DFT results

DFT (r2SCAN) gives the neutral hydrogen interstitial (H_i) in C4MoNbTi6 (R3m, rhombohedral) (24-atom supercell) a largest shift of a host atom of 0.014 Å.